- Zr2Hf3N5 (#166), neutral V_Hf defect (site 1 of 2), 40-atom simulation cell, with respect to the elemental phases: MACE-MPA-0 (machine-learned potential) defect formation energy 3.00 eV
- trizinc tellurate (#146), neutral V_Te defect, 40-atom simulation cell, with respect to the elemental phases: DFT (PBEsol) defect formation energy 11.38 eV
- ZrTaC2 (P4/mmm), neutral C vacancy (next to 4 Ta and 2 Zr), under -1.6% of biaxial strain in the (001) plane, 32-atom cell, from the pure elements: SevenNet-0 (machine-learned potential) defect formation energy 1.29 eV
- α-GeTe (R3m), neutral Te vacancy, 32-atom cell, Te-rich: SevenNet-l3i5 (machine-learned potential) defect formation energy 2.04 eV
- AgPtSr2As2 (#187), neutral Pt_Ag defect, 24-atom simulation cell, with respect to the elemental phases: BLYP (remark: doubtful: it includes the strain energy of another functional's geometry) defect formation energy -0.96 eV
- anhydrous sodium sulfate-V, neutral Na_i defect, 42-atom simulation cell, with respect to the elemental phases: PET-OMat-S (machine-learned potential) defect formation energy 0.12 eV
- AlNbTiC (#164), neutral V_Ti defect, 32-atom simulation cell, with respect to the elemental phases: PET-MAD-S 1.6 (machine-learned potential) defect formation energy 5.12 eV
- potassium gold(III) chloride (#14), neutral Au_i defect, 24-atom simulation cell, with respect to the elemental phases: DFT (PBE) defect formation energy 0.80 eV
- InYN2 (#166), neutral O_i defect, 28-atom simulation cell, with respect to the elemental phases: MACE-MPA-0 (machine-learned potential) defect formation energy -0.16 eV
- Ga3InSe3S (#156), neutral In_Se defect (site 3 of 3), 32-atom simulation cell, with respect to the elemental phases: PET-OMat-S+D3(BJ) (machine-learned potential) defect formation energy 2.75 eV
- Si3Ge3N8 (#6), neutral V_N defect (site 2 of 8), 28-atom simulation cell, with respect to the elemental phases: DFT (PBEsol) defect formation energy 4.41 eV
- Mg4Zn3O7 (C2/m), neutral O vacancy (site 4 of 4), 56-atom cell, from the pure elements: r2SCAN+D4 (remark: doubtful: it includes the strain energy of another functional's geometry) defect formation energy 5.83 eV
- WSiC2 (P3m1), neutral C-on-W antisite (site 2 of 2), under -0.5% of biaxial strain in the (0001) plane (on the ordered crystal's own axes), 32-atom cell, from the pure elements: MACE-MPA-0 (machine-learned potential) defect formation energy 3.33 eV
- W4S7Se (#156), neutral S_Se defect, 48-atom simulation cell, with respect to the elemental phases: PBE+D3(BJ) defect formation energy -0.69 eV
- SnGeSSe (#160), neutral Se_S defect, 28-atom simulation cell, with respect to the elemental phases: DFT (PBE) (remark: doubtful: it includes the strain energy of another functional's geometry) defect formation energy 0.01 eV
- Hf2CuSb3 (#115), neutral V_Sb defect (5-fold site), 24-atom simulation cell, with respect to the elemental phases: MACE-MPA-0 (machine-learned potential) defect formation energy 2.66 eV
- Ni2AsSb (P-6m2), neutral Sb vacancy, 32-atom cell, from the pure elements: r2SCAN meta-GGA (remark: doubtful: it includes the strain energy of another functional's geometry) defect formation energy 1.71 eV
- rhombohedral AlBiO3, neutral V_Bi defect, 40-atom simulation cell, with respect to the elemental phases: DFT (PBEsol) defect formation energy 5.92 eV
- TaW3S8 (Pmm2), neutral W vacancy (site 3 of 3), 24-atom cell, from the pure elements: DFT (PBEsol) (remark: doubtful: it includes the strain energy of another functional's geometry) defect formation energy 6.38 eV
- Ag5Au (#164), neutral V_Ag defect (site 2 of 3), 24-atom host supercell, Au-rich regime: DFT (PBEsol) (remark: doubtful) defect formation energy 0.96 eV
- SiGe2N4 (P21/m), neutral Ge vacancy (site 2 of 2), 28-atom cell, from the pure elements: DFT (PBEsol) defect formation energy 9.58 eV
- NiCoV2Si2 (#160), neutral v_Si defect (next to 3 Co and 1 Ni), 24-atom simulation cell, with respect to the elemental phases: MACE-MPA-0 (machine-learned potential) defect formation energy 3.59 eV
- WMoCSi (P3m1), neutral W vacancy, 36-atom cell, from the pure elements: DFT (PBEsol) defect formation energy 3.22 eV
- MoWN2 (#156), neutral V_Mo defect (site 2 of 2), 32-atom simulation cell, with respect to the elemental phases: DFT (PBE) defect formation energy -0.46 eV
- PbS (P63mc), neutral S vacancy, 36-atom cell, Pb-rich: SCAN (remark: doubtful: it includes the strain energy of another functional's geometry) defect formation energy 0.97 eV
- Ge3Sn (P-4m2), neutral Ge vacancy (next to 4 Ge), 32-atom cell, Sn-rich: PET-OMAD-S (machine-learned potential) defect formation energy 1.92 eV
- Al3GaO6 (#146), neutral H_i defect, 40-atom simulation cell, with respect to the elemental phases: SevenNet-l3i5 (machine-learned potential) defect formation energy 2.15 eV
- Nb2ZrCaO8 (#5), neutral V_Nb defect (site 1 of 2), 24-atom simulation cell, with respect to the elemental phases: vdW-DF (remark: doubtful: it includes the strain energy of another functional's geometry) defect formation energy 15.52 eV
- cadmium(II) chloride, neutral V_Cd defect in a sheet, +0.8% in-plane biaxial strain, 36-atom supercell, Cl-rich conditions: DFT (PBEsol) defect formation energy 2.54 eV
- SnInAg6 (#25), neutral In_Ag defect (site 1 of 4), 32-atom simulation cell, with respect to the elemental phases: r2SCAN+D3(BJ)-ATM (remark: doubtful) defect formation energy -0.19 eV
- SnHfS4 (#164), neutral S_Sn defect, 24-atom simulation cell, with respect to the elemental phases: r2SCAN+D3(BJ) defect formation energy 3.38 eV
- rock-salt RbCl (Fm-3m), neutral Rb interstitial, 32-atom cell, Rb-rich: PET-OMat-S (machine-learned potential) defect formation energy 1.54 eV